Simulation summary

the reaction AlH(Me-amd)* → Al(Me-amd)* + H* on Ru(0001), Me-amd: N,N'-dimethylacetamidinate by rev-vdW-DF2 (remark: this method puts whole depositions too far uphill) → energy of reaction with all species adsorbed separately -0.15 eV
amorphous In-Ga-Zn-O (In:Ga:Zn = 3:1:1), O atom (bonded to 3 In and 1 Ga; 3.56 Å from the defect) at interstitial H (charge -1; as H on metal; nearest metals In at 1.8 Å, Ga at 1.8 Å, In at 3.1 Å, Ga at 3.1 Å and In at 3.4 Å) by LAK on r2SCAN geometries (remark: such values missed their lab check; a learned potential made the glass; usually not the lowest form at this charge) → ¹⁷O C_Q 2.61 MHz
amorphous Si₃N₄ surface with 4.3 NH₂ nm⁻² and 4.3 NH nm⁻², tricarbonyl(trimethylenemethane)ruthenium adsorbed on a full inhibitor layer of benzotriazole (bound by benzotriazole + NH2* → C6H4N3* + NH3; 3.4 per nm²), less one molecule per cell,, 1.16 nm² cell, gas at 10 Pa by transition-state theory on optB88-vdW//r2SCAN+rVV10 (remark: not checked against measurements; one patch of a glass that a learned potential made; the slab has a lower form; with estimated vibrations) → log10 θ_mol,eq (fractional, non-reactive) at 250 °C -5.5
bond scission of adsorbed SiH₂Cl₂ that gives SiHCl₂* and H* on molybdenum (111) by optB88-vdW//rev-vdW-DF2 (remark: not checked against measurements) → energy of reaction with all species adsorbed separately -0.86 eV
SiC (P6₃mc, hexagonal), antimony substituting for silicon at a double Shockley-type stacking fault on (0001), (6,2) in Zhdanov notation,, 4H polytype, Zhdanov numbers counted towards the Si face, charge +1 by r2SCAN (VASP) (remark: not checked against measurements; uncertain by about 0.01 eV from the potential step across the fault) → segregation energy (on the site nearest the fault plane, negative if bound, from the bulk's hexagonal site, from the side of the polar fault on which the guest's energy is lower) 0.121 eV, segregation energy (on the lowest site near the fault, negative if bound, from the bulk's hexagonal site, from the side of the polar fault on which the guest's energy is lower) 0.053 eV
surface reaction H₂O* + Cl* ⟶ HCl* + OH* on the Al/Rh-terminated RhAl(110) slab by optB88-vdW//rev-vdW-DF2 (remark: the same calculation in rev-vdW-DF2 missed its lab check) → transition-state energy relative to the separately adsorbed reactants 0.98 eV
isolated Ir atom on defective free-standing ML 1T-PtSe₂ (one V_Se, upper Se sublayer) by RPBE on r2SCAN+rVV10 geometries (remark: the same calculation in r2SCAN+rVV10 missed its lab check) → E_b at the lowest-energy site, relative to the free atom (positive = bound) 4.43 eV, most favorable site energy, adatom on the perfect sheet as reference -1.27 eV
O vacancy filled by one H in amorphous Ga₂O₃, charge +1, with H bonded to Ga at 1.65 Å, Ga at 1.93 Å, and 2.42 Å from the nearest O by r2SCAN (remark: a learned potential made the glass; this method's wavenumbers just missed their lab check) → wavenumber of the stiffest harmonic H mode 1597 1/cm, Bader charge on H -0.46 e
pseudomorphic AlAs on GaAs(001), As atom (bonded to 2 Al at 2.45 Å and 2 Ga at 2.46 Å; 0.7 Å into the GaAs from the interface) in a stack by PBEsol ΔSCF on HSE06 geometries (remark: atoms' shifts narrowly missed their lab check; one small model of the interface) → As 3d BE shift (reference: mean peak position inside the GaAs) -0.09 eV, initial-state As 3d binding-energy shift with respect to the average line position in the GaAs interior -0.20 eV, As 3d final-state shift vs. the mean BE inside the GaAs layer 0.11 eV
otherwise H-covered Si(001)-2×1 with rebonded SB steps, reaction GeH3CH3(g) → GeH2CH3* + H* (dissociative adsorption) at two neighbouring rebonded atoms at a step's foot (bare Si and bare Si), 4.73 nm² cell by r2SCAN+rVV10 → R(Ge-Si) in the transition-state geometry, new bond 3.45 Å, R(H-Si) in the transition-state geometry, new bond 1.71 Å, transition-state interatomic distance of the Ge–H bond broken in the reaction 1.70 Å, lower bound on ν‡ (imaginary mode, absolute value) 43 1/cm
amorphous phase of InGaZnO₄ (3 K/ps quench), O atom (neighbours Zn at 2.05 Å (which has 4 O), In at 2.13 Å (5 O), In at 2.18 Å (5 O), In at 2.27 Å (4 O); 2.99 Å from the defect) at an O vacancy (charge +1; the missing O was bonded to 3 In; nearest metals In at 2.1 Å, In at 2.2 Å, In at 2.3 Å, Zn at 2.9 Å and Ga at 3.4 Å) by r2SCAN (remark: a learned potential made the glass; this form is never the stable one in HSE06) → s-orbital spin population in the atom's PAW sphere 0.013 electrons, p-orbital spin population in the atom's PAW sphere 0.064 electrons
hydroxylated (-111)-oriented monoclinic HfO₂ surface with 2.3 × 10¹⁴ terminal and 2.3 × 10¹⁴ bridging OH per cm², band of the O-H stretch of hydrogen-bonded OH bonded to two Hf (the higher in wavenumber of 2 such; one mode per cell) at the reacting site after the step O-H* + HfI4 → O-HfI3* + HI, 1.3 nm² cell by PBEsol (remark: such values missed their lab check in r2SCAN+rVV10; the product may have lower forms) → harm. freq. 3074 1/cm
process Si(NH₂)(NHSiH₃)₃ + H₂O → NH₃ + Si(OH)(NHSiH₃)₃ in the aqueous phase, undissociated molecules at 1 mol/L in pure water, no explicit solvent by ωB97M-V/SMD//B3LYP-D4 (remark: checked against only a few measurements) → change in Gibbs energy on reaction at 25 °C -50.5 kJ/mol, reaction energy (electronic, no ZPE or thermal corrections) -41.2 kJ/mol
Si dangling bond with two C back-bonds and one N back-bond near the nitridated SiO2/4H-SiC(11-20) interface, 0.6 Å into the 4H-SiC from interface 2, total charge 0, reaction: Si-H → bare Si + H in a nearby bond by r2SCAN (remark: one path at one site in one model; the bonds that change differ from those named; the same calculation in HSE06 missed its lab check) → forward energy barrier 3.10 eV, reverse activation energy 0.42 eV, ΔE = E_final − E_initial 2.68 eV
Pd₂Si(10-11) surface (P-62m, hexagonal), outer planes as cut: Pd/Pd/Si/PdSi at depths of 0.0/0.5/0.7/1.2 Å by rev-vdW-DF2 (remark: not checked against measurements) → WF 4.84 eV [experiment: Pd2Si (P-62m): work function 5.1 eV (approximate mid-value of reported values)]
gas-phase reaction Hf(CH3O)(MeCp)2(CH3) + SiH3NHSiH3 → Hf(N(SiH3)2)(CH3O)(MeCp)(CH3) + MeCpH, second reactant: a molecular model of an imide bridge; surface modeled: silicon nitride; MeCpH: 1-methylcyclopentadiene by ωB97X-D3(BJ) → interatomic distance R(Hf-N) of the newly created bond in the first product 2.07 Å, Hf-N Mayer BO (bond formed, product 1) 0.86, Hirshfeld charge q(Hf) in the first product 0.67 e, H-C distance (new bond, second product) 1.11 Å, second-product Mayer bond order for the newly created H–C bond 0.92
gas-phase dissociative electron attachment e⁻ + Ru(CO)4(OH2) → Ru(CO)3(OH2)⁻ (as loosely held pieces) + CO by r2SCAN-D4//ωB97X-D3(BJ) (remark: not checked against measurements) → thermochemical threshold E_th(0 K) -0.14 eV
Mn at the Σ7 (321)[-111] symmetric tilt grain boundary in fcc Cu, substituting for Cu 3.4 Å from the boundary plane, one solute atom per 0.96 nm² by r2SCAN (remark: this method missed its lab check) → segregation energy relative to a substitutional site in bulk Cu (negative = favorable segregation) -0.06 eV
amorphous SiO₂ with 4.1 × 10¹⁴ OH groups/cm², reaction O-H* + SiH(NMe2)3 → O-Si(NMe2)3* + H2 (first ligand exchange), 1.45 nm² cell by r2SCAN+rVV10 (remark: one patch of a glass that a learned potential made) → final length of the Si-O bond formed in the reaction 1.68 Å
reaction 3 Rh(Me-amd)(CO)2(g) + 4 SiH4(g) → Rh3Si4(s) + 3 CH3NCCH2(g) + 3 HCN(g) + 6 CO(g) + 25/2 H2(g), Me-amd: N,N'-dimethylacetamidinate by rev-vdW-DF2 (remark: this method missed its lab check, putting depositions too far uphill) → electronic energy change of the reaction, ΔE 8.34 eV, reaction free energy at 200 °C with each gas at 1 bar -4.57 eV, reaction free energy at 300 °C with each gas at 1 bar -6.85 eV, reaction free energy at 400 °C with each gas at 1 bar -9.15 eV
isolated slab with 6 metal-atom layers built from bulk P42/nmc ZrO₂ in the (110) orientation, indexed on a 3.6 × 3.6 × 5.2 Å cell, with 2 NH3 taken up on each face per 26 Å² cell by r2SCAN+rVV10 (remark: the same calculation in HSE06 missed its lab check; it may have no barrier to the lower form; sensitive to the arrangement of H; only metastable; the k-mesh can miss a band edge) → ionization energy from the bulk VBM averaged over both surfaces 5.47 eV
ligand substitution [Cu(H₂O)₄]⁺ + NO₂⁻ → [Cu(NO₂)(H₂O)₃] + H₂O in aqueous solution, ligand, in any protonation state: nitrite by ωB97M-V/SMD//B3LYP-D4 with no outer waters (remark: this method missed its lab check; the method's mean absolute error on like measurements is 8.1 log units) → log10 of the complex formation constant at 25 °C 4.0, standard free energy of reaction (ΔG°_r, 25 °C) -22.8 kJ/mol
α-Al₂O₃, complex formed by the hydrogen interstitial and chlorine incorporated on the oxygen sublattice, charge 0, C1 symmetry, local vibrational mode: the 2nd highest of 3, a bend or wag of H across its bonds to Al and Al by r2SCAN → fraction of the mode's kinetic energy localized on the defect's H atom 0.93, inclination to the c axis of the motion of the hydrogen atom in the defect 90 °
thermal ALD of RuSi on Ru/Si-terminated CsCl-type RuSi(110) from Ru(dmbd)(CO)3, then SiHCl3, then H2, doses: 10 Pa for 2 s then 100 Pa for 10 s then 100 Pa for 10 s, with 5 s purges, dmbd: 2,3-dimethylbutadiene by a mean-field microkinetic model on rev-vdW-DF2 (worse than guessing on published processes) (remark: this model missed its lab check; growth from the precursor alone may be false; the model has no sink for the precursor's carbon, so any that stays limits growth; some by-products' volatility is assumed; self-limited growth, with solid C favoured) → net number of Ru atoms deposited per unit area per cycle at 400 °C 2.3 atoms/nm², net number of Si atoms deposited per unit area per cycle at 400 °C 2.6 atoms/nm²
Ir (Fm-3m) by PBEsol on rescaled r2SCAN geometries (remark: not checked against measurements) → bulk ballistic G/A along [110] (T = 300 K) 2.04 ×10¹⁵ S/m²
Al in place of Hf paired with a vacancy of O at the 180° domain wall on (010) in polar orthorhombic (Pca21) Hf0.5Zr0.5O2, with the tetragonal pattern kept and the polar layers in register, cations ordered in planes that alternate along c, charge +1, defect at (0, 0, 0) and (0.25, -0.25, 0.25) of the non-polar parent's cell, 3-fold O site, one defect per 53 Å² of wall, wall moving with oxygen staying in its cation tetrahedron by HSE06 on r2SCAN+rVV10 geometries (remark: not checked against measurements; the defect partly reverses its neighbours; the wall slides freely from some places; only estimated from the clean wall's barrier; uncorrected for its images' field, which can attract the wall) → ΔE_barrier for the DW to pass the defect, overall, easier direction 0.423 eV, ΔE_barrier for the DW to pass the defect, overall, harder direction 0.994 eV
aqueous Ge–H oxidation reaction between CH3C(O)OOH and the Ge(GeH₃)F₂-H cluster model of Ge, 3 further explicit waters, etchant at 1 mol/L, one-step oxidation by PBE0-D3(BJ)/SMD//B3LYP-D4 (remark: this method missed its lab check; the change with temperature is unreliable; B3LYP-D4 and ωB97M-V disagree, so the saddle may be misplaced; ωB97M-V's barriers for Ge and SiGe are far above those from measured etch rates) → decadic logarithm of the Eyring–Polanyi rate per bond in s⁻¹ at 80 °C with etchant at 1 mol dm⁻³ -4.5
polar orthorhombic (Pca21) Hf₀.₅Zr₀.₅O₂ with Nd on 12.5% of the cation sites and compensating vacancies on 3.12% of the O sites, stress-free, one quasi-random Hf14Zr14Nd4O62 cell, single domain, axis 1 the long one and 3 along the polarization as counted from fluorite by r2SCAN+rVV10 → e33^clamped-ion 0.51 C/m2, ionic contribution to the piezoelectric coefficient e33 -1.54 C/m2, C33 at fixed internal atomic coordinates 412 GPa
V_O near the a-Al₂O₃/a-InGaZn₄O₇ interface, 0.4 Å into the amorphous Al2O3 from interface 2, at a site bonded to 2 Al + 1 In by HSE06 (remark: one site in one model; a nearby site is lower; a lower state of another sort isn't counted; includes a wider rearrangement of the stack; not converged with the cell's size; an unsure charge correction; a lower structure may be missing; this method missed its lab check) → effective correlation energy U_eff at charge state +1 -1.70 eV
a free-standing (110) film of 16 cation layers cut from monoclinic (P21/c) Hf0.5Zr0.5O2, Hf and Zr in alternate planes, bare by one-shot HSE06 on r2SCAN+rVV10 orbitals and geometries (remark: not checked against measurements) → γ_surf (mean of both faces) 1.45 J m-2, E − E(bulk monoclinic P21/c) 215.4 meV per cation, ΔE_bulk of the parent phase relative to the m-phase (P21/c) 0.1 meV per cation
Re₂N (P6₃/mmc, hexagonal), r2SCAN structure by r2SCAN + Boltzmann transport with a constant mean free path (remark: this method missed its lab check) → Hall carrier concentration n_H at 295 K (from the magnitude of the mean R_H) 3.95 ×10²² cm⁻³, Hall mobility at 295 K divided by the mean free path in nm 1.44 cm²/(V s)
interstitial nitrogen just below the silicon-terminated (011) surface of IrSi, axes b < a < c, 1.3 N atoms/nm², most stable site 2.15 to 4.3 Å deep by rev-vdW-DF2 (remark: a whole plane shifted sideways, so it may depend on the slab's size) → N z-coordinate relative to the top atoms of the clean slab (positive towards vacuum) -4.49 Å, N–Si nearest-neighbour distance 1.72 Å, N–Ir nearest-neighbour distance 2.04 Å, N Bader charge -1.27 e